First-principles data

* rhombohedral Mg2ZnMoO6 [R3]: r2SCAN electron effective mass 2.60 m_e
* triclinic Sr4PbPt4O11 [P-1]: r2SCAN electron effective mass 0.74 m_e
* red bronze KMo3O9 [C2/m]: r2SCAN+U electron effective mass 1.20 m_e
* monoclinic BiHgF5 [C2/c]: r2SCAN electron effective mass 1.60 m_e
* tetragonal GaGeV8S16 [P-4m2]: r2SCAN electron effective mass 4.30 m_e
* rhombohedral Pm2GeCl2 [R-3m]: r2SCAN+rVV10 electron effective mass 0.31 m_e
* trigonal RbLiTiCl6 [P312]: r2SCAN+rVV10 electron effective mass 11.00 m_e
* monoclinic Li2HgCdF6 [Cm]: r2SCAN electron effective mass 0.51 m_e
* monoclinic TlCrSnS4 [Pm]: r2SCAN+rVV10 electron effective mass 0.62 m_e
* rhombohedral CaSnO3 [R-3]: r2SCAN electron effective mass 0.40 m_e
* trigonal NaTl3Mn2Cl8 [P-3m1]: r2SCAN+U+rVV10 electron effective mass 1.20 m_e
* trigonal Ba7Nb4MoO20 [P3m1]: r2SCAN electron effective mass 25.00 m_e
* trigonal Ra3MnSn2O9 [P-3m1]: r2SCAN+U electron effective mass 0.57 m_e
* IrSi3As2 [P1]: r2SCAN electron effective mass 0.30 m_e
* SbO(PO4) [Fddd]: r2SCAN electron effective mass 0.49 m_e
* C12H10N2O5Pb [Cc]: r2SCAN+rVV10 electron effective mass 8.00 m_e
* rhombohedral NaBa3TaS6 [R-3c]: r2SCAN+rVV10 electron effective mass 0.96 m_e
* C14H14N4O4 [P-1]: r2SCAN+rVV10 electron effective mass 5.10 m_e
* C14H12O4S [Cc]: r2SCAN+rVV10 electron effective mass 10.00 m_e
* BiMoF6 [R-3]: r2SCAN+U electron effective mass 0.86 m_e
* trigonal TmY2N3 [P-3m1]: r2SCAN electron effective mass 0.22 m_e
* monoclinic La2CdO4 [C2/m]: r2SCAN electron effective mass 0.73 m_e
* orthorhombic RbZrVF7 [Cmcm]: r2SCAN+U electron effective mass 48.00 m_e
* monoclinic Sc2O2(SeO3) [P21/c]: r2SCAN electron effective mass 2.20 m_e
* SrHBr [P4/nmm]: r2SCAN electron effective mass 0.54 m_e
* monoclinic C13H18BrNO [P21]: r2SCAN+rVV10 electron effective mass 7.60 m_e
* trigonal K2TeF6 [P31c]: r2SCAN electron effective mass 1.50 m_e
* triclinic Sr2La2MgTi3O12 [P1]: r2SCAN electron effective mass 1.10 m_e
* triclinic Sr2Bi4Ti5O18 [P1]: r2SCAN electron effective mass 1.20 m_e
* triclinic Bi6TcO12 [P-1]: r2SCAN electron effective mass 1.80 m_e
* cubic Sn2ClF3 [P213]: r2SCAN electron effective mass 1.30 m_e
* tetragonal LiAg4F5 [I4]: r2SCAN electron effective mass 0.66 m_e